Computed values

PBEsol run on Hf2Nb2CN3 (space group Pmmm) finished: density of electronic states g(E) within roughly 0.2 eV on either side of the Fermi level = 0.366 states/eV per atom, polycrystalline shear modulus in the Voigt-Reuss-Hill approximation = 179.3 GPa, Young's modulus E in the Hill approximation = 448.2 GPa, Poisson's ratio (Voigt–Reuss–Hill average) = 0.250, speed of sound (longitudinal, polycrystalline) = 6.938 km/s, polycrystalline transverse sound velocity = 4.005 km/s
r2SCANh run on Al2Sr3As3P (space group No. 5) finished: computed Eg = 2.03 eV
PBEsol run on NiCuAg8 (space group No. 65) finished: lowest ω_opt(Γ) (< 0 if imaginary) = 73.52 cm^-1
PBEsol run on AuKC2 (space group No. 131) finished: ε∞ (isotropic average) = 4.301, directionally averaged long-wavelength refractive index = 2.074, birefringence (ne − no) = -0.402
LDA run on CsSnTe2S (space group P1) finished: average volume per atom = 35.4 Å3/atom
MACE-MPA-0 (machine-learned potential) run on ZrHfAsP (space group No. 187) finished: lowest ω_opt(Γ) (< 0 if imaginary) = 76.01 cm^-1
OFR2 run on LuCuSe2 (space group No. 156), lattice parameters set to CuGaSe2 values finished: computed Eg = 0.41 eV
LDA run on VTa2MoC3 (space group No. 160) (remark: doubtful: it includes the strain energy of another functional's geometry) finished: formation energy from the elements = -0.45 eV per atom
r2SCAN+rVV10 run on Hf3Pt2SSe9 (space group P3m1), -0.5% uniaxial strain along [1-100] finished: cell parameter a = 3.706 Å, lattice parameter c = 29.61 Å, mass per unit volume = 7.842 g/cm^3, ⟨dNN⟩ = 2.584 Å, d_min(Hf–first shell) = 2.546 Å, distance from hafnium to the furthest atom in its first coordination sphere = 2.675 Å
WC run on Ni3Zn3Al (space group R-3m) finished: computed Eg = 0.00 eV
r2SCAN run on AuRbCsP (space group No. 11) finished: computed Eg = 0.98 eV
TM run on ZrMgTeO6 (space group No. 149), biaxially strained by +3% in the (11-20) plane finished: computed Eg = 2.41 eV